DFT (r2SCAN) run on CsTe4 in P21/c finished: density = 5.03 g/cm³, E_hull (compound itself excluded from the hull) = -1 meV atom⁻¹, E_coh per atom = 2.44 eV per atom
r2SCAN+rVV10 run on Lu7Pd2Te2 in No. 44 finished: density = 10.21 g/cm³, E_hull (compound itself excluded from the hull) = -9 meV atom⁻¹, E_coh per atom = 5.07 eV per atom, total DOS at the Fermi energy = 0.75 per eV per atom
DFT (r2SCAN) run on Li2AuZn in F-43m finished: density = 7.85 g/cm³, E_hull (compound itself excluded from the hull) = -31 meV atom⁻¹, E_coh per atom = 2.45 eV per atom, total DOS at the Fermi energy = 0.31 per eV per atom
r2SCAN+rVV10 run on BiSnTe3 in No. 160 finished: density = 7.11 g/cm³, E_hull (compound itself excluded from the hull) = 24 meV atom⁻¹, E_coh per atom = 2.93 eV per atom, total DOS at the Fermi energy = 0.53 per eV per atom
DFT (r2SCAN) run on PuIn2Sb in P4/mmm finished: density = 9.67 g/cm³, E_hull (compound itself excluded from the hull) = -4 meV atom⁻¹, E_coh per atom = 3.18 eV per atom, total DOS at the Fermi energy = 0.62 per eV per atom
r2SCAN+rVV10 run on gallium(II) sulfide in No. 166 finished: density = 3.92 g/cm³, E_hull (compound itself excluded from the hull) = 6 meV atom⁻¹, E_coh per atom = 3.81 eV per atom; vs observed: GaS (hexagonal (lamellar), P63/mmc): density = 3.86 g/cm³
DFT (r2SCAN) run on Cu2ZnGeTe3S in No. 8 finished: density = 5.69 g/cm³, E_hull (compound itself excluded from the hull) = 60 meV atom⁻¹, E_coh per atom = 3.15 eV per atom
DFT (r2SCAN) run on Zr4AsTe5 in No. 166 finished: density = 6.31 g/cm³, E_hull (compound itself excluded from the hull) = 84 meV atom⁻¹, E_coh per atom = 4.75 eV per atom, total DOS at the Fermi energy = 0.45 per eV per atom
rev-vdW-DF2 run on Pr2NdSi2 in P4/mbm finished: density = 6.09 g/cm³, E_hull (compound itself excluded from the hull) = -3 meV atom⁻¹, total DOS at the Fermi energy = 1.16 per eV per atom
r2SCAN+rVV10 run on alpha-sodium trioxovanadate(V) finished: density = 3.01 g/cm³, E_hull (compound itself excluded from the hull) = -38 meV atom⁻¹, E_coh per atom = 5.44 eV per atom; vs observed: density = 2.91 g/cm³ (α, monoclinic, single crystal, calculated from measured cell, X-ray density)
DFT (r2SCAN) run on MgNi3Si2 in No. 74 finished: density = 5.52 g/cm³, E_hull (compound itself excluded from the hull) = 19 meV atom⁻¹, E_coh per atom = 4.65 eV per atom, total DOS at the Fermi energy = 0.24 per eV per atom
DFT (r2SCAN) run on RbMoSbO6 in No. 46 finished: density = 4.81 g/cm³, E_hull (compound itself excluded from the hull) = -22 meV atom⁻¹, E_coh per atom = 4.85 eV per atom
DFT (r2SCAN) run on Zr2TiC3 in No. 164 finished: density = 6.09 g/cm³, E_hull (compound itself excluded from the hull) = 56 meV atom⁻¹, E_coh per atom = 7.42 eV per atom, total DOS at the Fermi energy = 0.13 per eV per atom
DFT (r2SCAN) run on GeSiTe3 in P-1 finished: density = 4.25 g/cm³, E_hull (compound itself excluded from the hull) = 24 meV atom⁻¹, E_coh per atom = 3.14 eV per atom
r2SCAN+D4 run on Pt5Ag7 in No. 6 finished: density = 14.90 g/cm³, E_hull (compound itself excluded from the hull) = 34 meV atom⁻¹, total DOS at the Fermi energy = 0.40 per eV per atom
DFT (r2SCAN) run on RuNbO4 in No. 109 finished: density = 6.39 g/cm³, E_hull (compound itself excluded from the hull) = 18 meV atom⁻¹, E_coh per atom = 6.13 eV per atom, total DOS at the Fermi energy = 0.11 per eV per atom
DFT (r2SCAN) run on Sc3AgS in No. 62 finished: density = 4.44 g/cm³, E_hull (compound itself excluded from the hull) = 27 meV atom⁻¹, E_coh per atom = 4.52 eV per atom, total DOS at the Fermi energy = 0.58 per eV per atom
DFT (r2SCAN) run on HgBeSi2N4 in No. 82 finished: density = 6.50 g/cm³, E_hull (compound itself excluded from the hull) = 391 meV atom⁻¹, E_coh per atom = 4.78 eV per atom
r2SCAN+U run on CrHf2O6 in No. 2 finished: density = 8.78 g/cm³, E_hull (compound itself excluded from the hull) = 136 meV atom⁻¹
r2SCAN+rVV10 run on γ-C2S in No. 62 finished: density = 3.01 g/cm³, E_hull (compound itself excluded from the hull) = -21 meV atom⁻¹, E_coh per atom = 6.32 eV per atom; vs observed: density = 2.97 g/cm³ (γ (shannonite))
r2SCAN+rVV10 run on Ga3SiCN3 in No. 6 finished: density = 5.51 g/cm³, E_hull (compound itself excluded from the hull) = 42 meV atom⁻¹, E_coh per atom = 5.15 eV per atom
DFT (r2SCAN) run on TlIn2GaTe4 in I222 finished: density = 6.46 g/cm³, E_hull (compound itself excluded from the hull) = 57 meV atom⁻¹, E_coh per atom = 2.77 eV per atom
DFT (r2SCAN) run on Ti2TaMo2 in No. 166 finished: density = 9.48 g/cm³, E_hull (compound itself excluded from the hull) = -5 meV atom⁻¹, E_coh per atom = 5.85 eV per atom, total DOS at the Fermi energy = 1.10 per eV per atom
DFT (r2SCAN) run on Hf4GaC2 in Cmcm finished: density = 12.19 g/cm³, E_hull (compound itself excluded from the hull) = 35 meV atom⁻¹, E_coh per atom = 7.05 eV per atom, total DOS at the Fermi energy = 0.41 per eV per atom